| crystal | space group | method | result | experiment |
|---|---|---|---|---|
| CeMo3(BO3)4 | No. 155 | r²SCAN+U shifted to the HSE06 gap | long-wavelength refractive index 1.84; electronic part of the relative permittivity (εel) 3.38; optical constant n at 589 nm 1.86; Δn (long-wavelength limit) 0.061; birefringence (λ = 589 nm) 0.064; Abbe coefficient 56 | - |
| NaTa(BO3)2 | No. 148 | r²SCAN shifted to the HSE06 gap | long-wavelength refractive index 1.80; electronic part of the relative permittivity (εel) 3.24; optical constant n at 589 nm 1.83; Δn (long-wavelength limit) 0.114; birefringence (λ = 589 nm) 0.121; Abbe coefficient 39 | - |
| Na2AcIO6 | No. 14 | r²SCAN shifted to the HSE06 gap | long-wavelength refractive index 1.80; electronic part of the relative permittivity (εel) 3.23; optical constant n at 589 nm 1.82; Δn (long-wavelength limit) 0.020; birefringence (λ = 589 nm) 0.021; Abbe coefficient 44 | - |
| K3TlI4 | No. 139 | r²SCAN+rVV10 shifted to the HSE06 gap | long-wavelength refractive index 1.90; electronic part of the relative permittivity (εel) 3.61; optical constant n at 589 nm 1.98; Δn (long-wavelength limit) 0.031; birefringence (λ = 589 nm) 0.050; Abbe coefficient 15 | - |
| K2Ce(NO3)6 | P21/c | r²SCAN shifted to the HSE06 gap | long-wavelength refractive index 1.77; electronic part of the relative permittivity (εel) 3.12; optical constant n at 589 nm 1.84; Δn (long-wavelength limit) 0.045; birefringence (λ = 589 nm) 0.057; Abbe coefficient 10 | K2Ce(NO3)6 (phase not stated): refractive index = 1.681 (at 589 nm, middle principal value) |
| K2TiAt6 | No. 225 | r²SCAN+rVV10 shifted to the HSE06 gap | long-wavelength refractive index 2.60; electronic part of the relative permittivity (εel) 6.75; optical constant n at 589 nm 1.80; lowest photon energy with direct absorption coefficient α_dir ≥ 1 μm⁻¹ 1.45 eV; computed absorption onset relative to the band gap 0.09 eV; lowest photon energy with direct absorption coefficient α_dir ≥ 10 μm⁻¹ 1.79 eV | - |
| In2ZrF6 | No. 12 | r²SCAN+rVV10 shifted to the HSE06 gap | long-wavelength refractive index 1.88; electronic part of the relative permittivity (εel) 3.52; optical constant n at 589 nm 1.98; Δn (long-wavelength limit) 0.301; birefringence (λ = 589 nm) 0.435; Abbe coefficient 11 | - |
| Ni2SiO4 | Pnma | r²SCAN+U shifted to the HSE06 gap | long-wavelength refractive index 1.83; electronic part of the relative permittivity (εel) 3.36; optical constant n at 589 nm 1.86; Δn (long-wavelength limit) 0.040; birefringence (λ = 589 nm) 0.043; Abbe coefficient 46 | refractive index = 1.987 (orthorhombic, at 589 nm, middle principal value) |
| Cs3LaCl6 | No. 15 | r²SCAN+rVV10 shifted to the HSE06 gap | long-wavelength refractive index 1.65; electronic part of the relative permittivity (εel) 2.71; optical constant n at 589 nm 1.67; Δn (long-wavelength limit) 0.011; birefringence (λ = 589 nm) 0.012; Abbe coefficient 47 | - |
| C4H5BrN2S | No. 29 | r²SCAN+rVV10 shifted to the HSE06 gap | long-wavelength refractive index 1.90; electronic part of the relative permittivity (εel) 3.60; optical constant n at 589 nm 2.00; Δn (long-wavelength limit) 0.263; birefringence (λ = 589 nm) 0.321; Abbe coefficient 9.4 | - |
| CsAg3SeS | P3m1 | r²SCAN+rVV10 shifted to the HSE06 gap | long-wavelength refractive index 2.26; electronic part of the relative permittivity (εel) 5.09; optical constant n at 589 nm 2.42; Δn (long-wavelength limit) 0.079; birefringence (λ = 589 nm) 0.134; Abbe coefficient 9.5 | - |
| CaMg2Al2N4 | No. 8 | r²SCAN shifted to the HSE06 gap | long-wavelength refractive index 2.12; electronic part of the relative permittivity (εel) 4.51; optical constant n at 589 nm 2.19; Δn (long-wavelength limit) 0.055; birefringence (λ = 589 nm) 0.069; Abbe coefficient 22 | - |
| RbTlCr2O8 | No. 147 | r²SCAN shifted to the HSE06 gap | long-wavelength refractive index 2.03; electronic part of the relative permittivity (εel) 4.14; optical constant n at 589 nm 2.13; Δn (long-wavelength limit) 0.040; birefringence (λ = 589 nm) 0.042; Abbe coefficient 14 | - |
| Ba3HfTa4O15 | No. 7 | r²SCAN shifted to the HSE06 gap | long-wavelength refractive index 2.08; electronic part of the relative permittivity (εel) 4.32; optical constant n at 589 nm 2.13; Δn (long-wavelength limit) 0.030; birefringence (λ = 589 nm) 0.036; Abbe coefficient 30 | - |
| K3Er2ScSe6 | No. 12 | r²SCAN+rVV10 shifted to the HSE06 gap | long-wavelength refractive index 2.31; electronic part of the relative permittivity (εel) 5.35; optical constant n at 589 nm 2.47; Δn (long-wavelength limit) 0.138; birefringence (λ = 589 nm) 0.197; Abbe coefficient 10 | - |
| C4H4N2O3 | No. 14 | r²SCAN+rVV10 shifted to the HSE06 gap | long-wavelength refractive index 1.64; electronic part of the relative permittivity (εel) 2.69; optical constant n at 589 nm 1.66; Δn (long-wavelength limit) 0.210; birefringence (λ = 589 nm) 0.224; Abbe coefficient 41 | - |